Computed values

Task: estimate the GGA-PBE result for Y2Pt2BiSb in R3m.
Answer: lowest optical phonon at the zone centre (negative if imaginary) 61.81 cm⁻¹